* Rh₆AlSi₄ (P6̄m2): r2SCAN+SOC calculated band-gap energy 0.00 eV
* Mg₃BeO₄ (I4̄2m): DFT (PBEsol) formation energy per atom -2.61 eV per atom
* MnP2 (P6/mmm): r2SCAN+rVV10 (remark: not the ground state) cell volume per atom 14.7 Å3/atom
* L21 AlPd₂Zr, +2% (001) biaxial strain: r2SCAN meta-GGA (remark: without LO-TO splitting) highest optical phonon frequency at Γ 259 cm-1
* AuLa₃ (P4/mmm): DFT (PBEsol) D(E) averaged from about 0.2 eV below to about 0.2 eV above EF 1.374 states/eV per atom, average Fermi velocity 3.033 10⁵ m/s, Voigt–Reuss–Hill shear modulus 18.98 GPa, VRH Young's modulus 48.61 GPa, c11 66.54 GPa, c12 22.91 GPa
* InGaSTe (P-3m1), -1.5% biaxial strain in the (0001) plane, other dimensions held: PBEsol+D3 total energy per atom referenced to zero strain 4.177 meV atom⁻¹, mean biaxial stress (tension positive) -1.531 GPa
* Sr₂CN₂F₂ (P3̄m1), uniaxially strained by +0.5% along [11̄00]: optB88-vdW lowest optical-branch frequency at the BZ center (negative for an imaginary mode) 68.22 cm-1
* AgAu₅ (Cmmm), uniaxially strained by +1% along [010]: EAM (force field) (remark: without LO-TO splitting) highest optical phonon frequency at Γ 143 cm-1
* AuS₂Cl (C222₁): DFT-LDA (remark: doubtful: it relaxed to a cell whose proportions differ from the given one's by over 8%) cell volume per atom 21.8 Å3/atom
* ordered Zn₀.₇₅Cd₀.₂₅S₀.₂₅Te₀.₇₅ (Cm): r2SCAN meta-GGA cell volume per atom 27.6 Å3/atom
* Ir₂Nb₃Ti₃ (R32): OFR2 (remark: doubtful: it includes the strain energy of another functional's geometry) formation energy per atom -0.56 eV per atom
* Hf3ZrPd2 (P4mm): r2SCAN meta-GGA e-ph resistivity at room temperature (I ∥ ab) 18.55 μΩ·cm, phonon resistivity ρph parallel to c at room temperature 27.97 μΩ·cm, EPC constant λ 0.398, mean free path of electrons at room temperature 7.446 nm
* ordered Mg₀.₂₅Zn₀.₇₅S₀.₅Se₀.₅ (R3m): DFT (PBEsol) D(E) averaged from about 0.2 eV below to about 0.2 eV above EF 0.120 states/eV per atom
* ZnPtNb (P6̄m2): HSE06 hybrid DFT cell volume per atom 15.3 Å3/atom
* CaYRh2 (P4/mmm): PET-OMat-S (machine-learned potential) cell volume per atom 20.3 Å3/atom
* NiTiGe (Pnma), (001) in-plane biaxial strain of +1.5%, no out-of-plane cell relaxation: DFT (PBEsol) total energy per atom referenced to zero strain 7.118 meV atom⁻¹, mean biaxial stress (tension positive) 5.421 GPa